DFT results

r²SCAN-D4//PBE0-D3(BJ) predicts that the gas-phase reaction Al(CH3CH(CH2)CH3)2(EtCp) → AlH(CH3CH(CH2)CH3)(EtCp) + CH3C(CH2)CH3 (remark: the same calculation in ωB97M-V missed its lab check) has a Δ$_{r}$H(298 K) of 101.0 kJ mol⁻¹.
ωB97M(2)//PBE0-D3(BJ) predicts that the gas-phase reaction Mo(PF3)6 → Mo(PF3)5 + PF3 (remark: the same calculation in ωB97M-V missed its lab check) has a Δ$_{r}$H(298 K) of 189.9 kJ mol⁻¹.
PBE0-D3(BJ) gives the gas-phase reaction Hf(N(CH3)2)4 → Hf(CH3NCH2)(N(CH3)2)2 + HN(CH3)2 (remark: not checked against measurements) a Δ$_{r}$H(298 K) of 247.4 kJ mol⁻¹ and a ΔS$_{rxn}$ (298 K, 1 bar) of 170 J/(mol K).
r²SCAN-D4//PBE0-D3(BJ) predicts that the gas-phase reaction Nb((CH3)3CN)(N(CH3)2)3 → Nb((CH3)3CN)(N(CH3)2)2 + N(CH3)2 (remark: not checked against measurements) has a Δ$_{r}$H(298 K) of 324.6 kJ mol⁻¹.